Computed values

1. ErPdSn (P-62m): r²SCAN (remark: 4f moments left out) magnetization M 0.00 Bohr magnetons per atom
2. Hf3CuGa3 (C2/m): r2SCAN+rVV10 magnetization M 0.00 Bohr magnetons per atom
3. ScAl16Sb15O48 (R3): optB86b-vdW magnetization M 0.00 Bohr magnetons per atom
4. Ag2HgS3SeSi (Cm): r2SCAN+rVV10 magnetization M 0.00 Bohr magnetons per atom
5. monoclinic GeAs (C2/m): r2SCAN+rVV10 magnetization M 0.00 Bohr magnetons per atom
6. ordered LaI0.5Cl2.5 (Cm): r2SCAN+rVV10 magnetization M 0.00 Bohr magnetons per atom
7. F48GaTi7Zn8 (R-3): r2SCAN0 (remark: the magnetic order is undecided) magnetization M 0.02 Bohr magnetons per atom
8. BiDy5Hg2 (I4/mcm): r²SCAN (remark: 4f moments left out) magnetization M 0.00 Bohr magnetons per atom
9. AgCu16Hg8S8Si7Te24 (Cm): r2SCAN+rVV10 magnetization M 0.00 Bohr magnetons per atom
10. AlCuTb2 (P4/mmm): r²SCAN (remark: 4f moments left out) magnetization M 0.00 Bohr magnetons per atom
11. CaGeI4 (C2/m): HSE06+D3 magnetization M 0.00 Bohr magnetons per atom
12. ordered ZnGeAs0.5P1.5 (C2): r2SCANh magnetization M 0.00 Bohr magnetons per atom
13. CoS8Ti4 (C2/m): r²SCAN (remark: the magnetic order is undecided) magnetization M 0.11 Bohr magnetons per atom
14. InNb12Sn3 (Pmmm): r²SCAN (remark: the magnetic order is undecided) magnetization M 0.14 Bohr magnetons per atom
15. AlCuTi (Imma): r²SCAN magnetization M 0.44 Bohr magnetons per atom
16. CoFeSi (Pnma): r²SCAN magnetization M 1.14 Bohr magnetons per atom
17. BrSe15Zn16 (Cm): GGA-PBEsol magnetization M 0.00 Bohr magnetons per atom
18. CdCu2S3SeSi (Cm): r2SCAN+rVV10 magnetization M 0.00 Bohr magnetons per atom
19. CO2 (Cmce): r2SCAN+rVV10 magnetization M 0.00 Bohr magnetons per atom
20. Mn2O8Te3 (C2/c): HSE magnetization M 0.00 Bohr magnetons per atom
21. B2 NiSi (Pm-3m): r²SCAN magnetization M 0.00 Bohr magnetons per atom
22. Al2GaP3 (Cc): r²SCAN magnetization M 0.00 Bohr magnetons per atom
23. OSc6 (R-3): r2SCAN+rVV10 (remark: the magnetic order is undecided) magnetization M 0.55 Bohr magnetons per atom
24. Nd11Ni4In9 (Cmmm): r²SCAN (remark: 4f moments left out) magnetization M 0.00 Bohr magnetons per atom